The (001) facet of KGaSe2 (C2/c, monoclinic) (21.4 Å film) was studied in DFT-HSE06, where its electron affinity (EA) equals 2.5 eV.
The (0001) facet of MgNiO3 (R-3, rhombohedral) (9.0 Å film) was studied in TASK, where its electron affinity (EA) equals 6.0 eV.